First-principles data

Task: estimate the GGA-PBEsol result for tetragonal MnFe4Pt4Ni in P4mm.
Answer: magnetization M 1.69 Bohr magnetons per atom